Calculated properties

Formula	Space group	System	Theory	Lattice constant a [Å]	c lattice constant [Å]	Average bond length at the dopant site (3 nearest neighbors) [Å]	Relative change in volume per atom [%]
HfNbS4	P-3m1	Bi substituting for S (next to 3 Nb), 6.25% Bi	r²SCAN+D3(BJ)	3.505	12.06	2.960	3.203